DFT results

Calculations on Al2SnO5 in Cmcm (-0.8% biaxial strain in the (001) plane) with MACE-MPA-0 (machine-learned potential) yield a volume of 11.2 A^3/atom.

With GGA-PBEsol, we obtain for LiAs in No. 194 a ρ of 4.232 g/cm³, a ⟨d_NN⟩ of 2.477 Å, an a-axis length of 3.945 Å, a cell length c of 4.767 Å and a mean Li-site bond distance (CN = 8) of 2.524 Å. Experiment gives LiAs (monoclinic, P21/c) a density of 3.77 g/cm³ (X-ray).